| Formula | Symmetry | System | Theory | Remark | Result |
|---|---|---|---|---|---|
| WTiMo2S8 | Pmm2 | Sb substituting for Mo (site 2 of 2), 1 in 4 | HSE06+D3(BJ) | - | N(E) within ~0.4 eV of EF 0.172 states/eV per atom |
| 1T-silicon ditelluride | P-3m1 | Br atom occupying a Te lattice site, substitution level 1/18 | rev-vdW-DF2 | - | energy of substitution -1.12 eV |
| Ga6Al2N5As3 | P1 | neutral As self-interstitial, 32-atom supercell, elemental reference states | PET-OMat-S (machine-learned potential) | - | defect formation enthalpy ΔHf 2.45 eV |
| PdNiGe | P4/nmm | neutral interstitial N, supercell size: 24 atoms | r²SCAN+rVV10 | - | N(E) within ~0.4 eV of EF 0.405 states/eV per atom |
| ilmenite-type calcium tin oxide | - | Cu atom occupying a Sn lattice site, substitution level 1/6 | DD-RSH-CAM | - | calculated E_gap (HOMO-LUMO) 0.000 eV; net magnetic moment of the simulation cell (spin only) 1 Bohr magnetons; maximum atom-resolved spin moment 1.271 Bohr magnetons |
| Mn2IrCo3Ga2 | P-4m2 | - | DFT-r2SCAN | - | length of lattice vector a 4.100 angstrom; c 5.794 angstrom |
| V3Te2 | I4/mmm | S atom occupying a Te lattice site, substitution level 1/10 | OFR2 | - | N(E) within ~0.4 eV of EF 0.732 states/eV per atom |
| Ga2GeO5 | Pnnm | P substituting for O (site 2 of 4), 1 in 20 | DFT-HSE06 | - | calculated largest gap near EF 2.143 eV; calculated E_gap (HOMO-LUMO) 2.143 eV; net magnetic moment of the simulation cell (spin only) 1 Bohr magnetons; maximum atom-resolved spin moment 0.424 Bohr magnetons |
| silver sulphide | Cmcm | Cu atom occupying an Ag lattice site (6-fold site), substitution level 1/16 | PET-OMAD-S (machine-learned potential) | - | energy of substitution -0.09 eV |
| MnCu2TeO6 | R3 | - | DFT-PBEsol | doubtful | calculated E_gap (HOMO-LUMO) 0.000 eV |
| Ti2Rh | I4/mmm | Lu substituting for Rh, 1 in 9 | r²SCAN+SOC | - | N(E) within ~0.4 eV of EF 0.829 states/eV per atom |
| FeRu2Ni2Cu | C2 | - | rVV10 | not the ground state; doubtful: it includes the strain energy of another functional's geometry | formation energy from the elements 0.21 eV/atom |
| Cu7BiO12 | Im-3 | neutral missing Cu atom (6-fold site), supercell size: 40 atoms | DFT-r2SCAN | - | N(E) within ~0.4 eV of EF 0.459 states/eV per atom |
| In4GaAs5(11-20) surface | R3m | 6.4 Å thin film | LAK | - | E_vac − E_CBM 4.37 eV |
| CaPdAs2(001) surface | Cmcm | 9.3 Å thin film | DFT-HSE06 | doubtful: it includes the strain energy of another functional's geometry | surface formation energy 0.64 J/m^2 |
| MoCo8 | I4/mmm | - | PET-OMat-S (machine-learned potential) | - | bulk modulus B0 177 GPa |
| Nb8In | I4/mmm | - | PET-OMAD-S (machine-learned potential) | - | formation energy from the elements 0.03 eV/atom |
| Ta2Pd9Ga | P4/mmm | neutral missing Pd atom (site 4 of 4), supercell size: 24 atoms | DFT-PBEsol | - | N(E) within ~0.4 eV of EF 0.627 states/eV per atom |
| YbNi2As2 | Fmmm | - | DFT-r2SCAN | doubtful: the average over energy may be far from the value at the Fermi level itself, and can even change the other way | N(E) within ~0.4 eV of EF 2.039 states/eV per atom |
| Ag2HgSiS4 | Pmn2_1 | - | r²SCAN+rVV10 | - | E_onset (α = 10 μm⁻¹) 2.456 eV; R at 589 nm 24.14 %; real part of the complex refractive index at 589 nm 2.911; Im(ñ) at 589 nm 0.232; real part of the complex refractive index at 193 nm 2.156; Im(ñ) at 193 nm 1.548 |
| BaSrGe3 | C2/c | - | DFT-r2SCAN | - | length of lattice vector a 4.919 angstrom; b lattice parameter 27.74 angstrom; c 4.200 angstrom |
| Sn3Ge8Si3 | Cm | Al atom occupying a Ge lattice site (site 5 of 8), substitution level 1/16 | optB88-vdW | - | N(E) within ~0.4 eV of EF 0.136 states/eV per atom |
| Sc3PdAl3Si2 | P-62m | (10-10) surface, 17.1 Å film | DFT-HSE06 | - | electron work function 3.27 eV |
| Rh4Ni3Ge(100) surface | I4/mmm | 7.6 Å thin film | DFT-PBEsol | - | N(E) within ~0.2 eV of EF 1.595 states/eV per atom; spin polarization near EF -17.08 %; maximum atom-resolved spin moment 0.504 Bohr magnetons |